Simulation summary

decomposition of adsorbed CH$_3$CH to adsorbed CH$_3$ and adsorbed CH on the Cu(111) surface / optB88-vdW//rev-vdW-DF2 (remark: the same calculation in rev-vdW-DF2 missed its lab check) / forward activation barrier from the adsorbed reactant 1.32 eV